{"formula": "BeMg3Te4", "sg": "P-43m", "xc": "r²SCAN", "density [g/cm³]": 3.998, "mean distance to the nearest neighbour [Å]": 2.612, "lattice constant a [Å]": 6.266, "mean distance from Mg to its 4 nearest neighbours [Å]": 2.790}
{"formula": "Al3B2P3As2", "sg": "R3m", "xc": "MACE-MPA-0 (machine-learned potential)", "volume [Å³ per atom]": 18.1}
{"formula": "B4AlSb3As2", "sg": "Imm2", "case": "ε_[001] = +2.25%, uniaxial", "xc": "GGA-PBEsol", "density of states within about 0.2 eV of the Fermi level [states/eV per atom]": 0.109, "energy relative to the unstrained cell [meV/atom]": 3.603, "uniaxial stress, positive in tension [GPa]": 2.874}
{"formula": "Sc2AsTe", "sg": "P63/mmc", "case": "under biaxial strain of -1% in the (0001) plane", "xc": "GGA-PBEsol", "remark": "without LO-TO splitting", "highest zone-center phonon frequency [cm⁻¹]": 269}